{"compound": "β-Si3N4(0001) with 6.0 NH2 and 6.0 NH per nm²", "system": "reaction N-SiH2(NHtBu)* + H → N-SiH(NHtBu)* + H2 (hydrogen abstraction by a radical; following N-H* + SiH2(NHtBu)2 → N-SiH2(NHtBu)* + tBuNH2; the grafted Si is bonded to one NH of the surface), 1.50 nm² cell", "method": "r²SCAN+rVV10", "H–H separation in the transition state (bond formed in the reaction) [Å]": 1.90, "saddle-point distance R(Si···H) of the bond broken in the reaction [Å]": 1.51}